Simulation summary

PBEsol gives Se on Ge's site in diamond-cubic Ge (Fd-3m) (charge +1, 1 unpaired electron) (remark: from a small supercell, whose images affect the defect strongly; the host's gap nearly or wholly closes in this functional; sensitive to a small gap between the defect's levels) an on-site force constant of Se along the softest direction of 5.5 eV/Å², a middle eigenvalue of the on-site force-constant matrix of Se of 5.5 eV/Å² and an on-site spring constant k_max of selenium in the direction of greatest stiffness of 6.1 eV/Å². HSE06 predicts that Se_{C} in zinc-blende carborundum (charge state +1, 1 unpaired electron) has an isotropic on-site force constant of Se of 21.9 eV/Å². HSE06 predicts that Se_{Ge} in zinc-blende Ge0.5Si0.5 (ordered structure, +2 charge state) (remark: from a small supercell, whose images affect the defect strongly) has an isotropic on-site force constant of Se of 7.7 eV/Å². PBEsol gives Se_{As} in zinc-blende indium monoarsenide (F-43m) (defect charge of +1) (remark: the host's gap nearly or wholly closes in this functional) an isotropic on-site force constant of Se of 5.9 eV/Å².